Simulation summary

| Compound | Space group | Functional | Width of the energy range where the principal components of Re ε differ in sign [eV] | Average interband ε₂ between 800 and 2500 nm |
|---|---|---|---|---|
| orthorhombic Ca3Zn3In8 | Immm | DFT (r2SCAN) | 0.00 | 56 |
| Li5MgAu6 | P2/m | DFT (r2SCAN) | 0.00 | 27 |
| orthorhombic Ca2Mg2Zn | Cmc21 | DFT (r2SCAN) | 0.00 | 52 |
| orthorhombic Y3Co3Si7 | Amm2 | DFT (r2SCAN) | 0.00 | 33 |